Formula  Case  Method  Remark  Energy of the molecule beside the bond before it reacts (relative to the free gas and the empty glass) [eV]
amorphous Si28B6P4O75 (BPSG, 3 B : 2 P : 14 Si)  reaction P-O + HCl → P-Cl + H-O of one molecule with one P-O bond, for one 1.57 Å P–O bond chosen for a low-energy transition state, attacked P bonded to 4 O, leaving O bonded to 1 P and 1 Si with a bond angle of 151°  r2SCAN on r2SCAN+rVV10 geometries  not checked against measurements; the glass is a bond-switching model  -0.24